First-principles data

transition-state theory on RPBE//r²SCAN+rVV10 run on otherwise H-terminated Si(110), reaction Si3H8(g) → SiH(SiH3)2* + H* (dissociative adsorption) at two bonded surface atoms (bare Si and bare Si), 1.25 nm² cell (remark: r2SCAN+rVV10 missed its lab check on barriers) finished: common logarithm of the barrier-crossing frequency per free site, in s⁻¹, from the gas at 1 Torr and 400 °C = -4.2, common logarithm of the barrier-crossing frequency per free site, in s⁻¹, from the gas at 1 Torr and 600 °C = -3.1, common logarithm of the barrier-crossing frequency per free site, in s⁻¹, from the gas at 1 Torr and 800 °C = -2.4, common logarithm of the barrier-crossing frequency per free site, in s⁻¹, from the gas at 1 Torr and 1000 °C = -1.8
transition-state theory on HSE06-D3(BJ)//r²SCAN+rVV10 with a ωB97M-V cluster correction run on amorphous SiO2 surface with a coverage of 4.1 OH/nm², etch step (*O)Si(OH)3 + H2O(g) → *OH + Si(OH)4(g) (H2O breaking the last Si-O back bond, with a neighbouring group of the surface as the proton's relay; once the site has reacted with 2 H2O), at the Si that starts bonded to O at 1.61, O at 1.61, O at 1.63 and O at 1.65 Å, whose 1.63 Å bond breaks, 1.45 nm² cell (remark: r2SCAN+rVV10 missed its lab check on barriers; one patch of a glass that a learned potential made; one site of one small amorphous model; the products lie above the transition state; the surface is metastable, as it has a lower form) finished: log10 of the elementary-step rate per free surface site in s⁻¹ from the gas at p = 1 Torr and T = 250 °C = -7.8, log10 of the elementary-step rate per free surface site in s⁻¹ from the gas at p = 1 Torr and T = 600 °C = -4.5, log₁₀ of the surface reaction rate constant k (s⁻¹) from the adsorbed state at 25 °C = -14.0, log₁₀ of the surface reaction rate constant k (s⁻¹) from the adsorbed state at 250 °C = -3.5, log₁₀ of the surface reaction rate constant k (s⁻¹) from the adsorbed state at 600 °C = 2.1